Simulation summary

Crystal, Symmetry, System, Method, Remark, Result
Hf₂Ti₂VN₅, I4/mmm, -, PW91, -, density of states within about 0.2 eV of the Fermi energy 0.480 states/eV per atom
Ta3SbS10, P4mm, -, MACE-MPA-0 (machine-learned potential), -, E_f -0.3 eV per atom
AgBGe, P6₃/mmc, -, MACE-MPA-0 (machine-learned potential), doubtful: it relaxed to a cell whose proportions differ from the given one's by over 8%, softest optical mode frequency at q = 0 (negative if unstable) -62.06 cm⁻¹
Zr₂Fe₃Ge, P6₃/mmc, FM state, DFT-PBEsol, -, net magnetization 0.7 μB per atom
SmCo₂Al₃, P6/mmm, -, DFT-PBEsol, -, volume per atom 16 Å3/atom
PdCd₂Zn, Pmm2, -, DFT-PBEsol, -, unit-cell edge length a 3.007 angstrom; b 4.530 angstrom; c 4.917 angstrom; mass per unit volume 9.834 g/cm3; average nearest-neighbour interatomic distance 2.769 angstrom
AlPS₂Te₂, C2, biaxially strained by +1.5% in the (001) plane, PBE+D3(BJ), -, volume per atom 29 Å3/atom
potassium hexachlorotitanate, Fm3̄m, in the unit cell of Rb₂TiCl₆, DFT-PBE, without LO-TO splitting, highest Γ-point phonon frequency 315 cm⁻¹
Co2NiCu, I4/mmm, -, EAM (force field), without LO-TO splitting, highest Γ-point phonon frequency 310 cm⁻¹
PbFe₂HfO₆, R32, -, DFT-PBEsol, -, net magnetization 0.6 μB per atom
TiVP₂, Imm2, -, DFT-PBE, -, volume per atom 14 Å3/atom
Ga₆SbAs₅, P3m1, biaxially strained by +3% in the (112̄0) plane, GFN1-xTB (tight binding), -, E_strained − E_unstrained 14.71 meV atom⁻¹; average in-plane stress (tensile positive) 3.123 GPa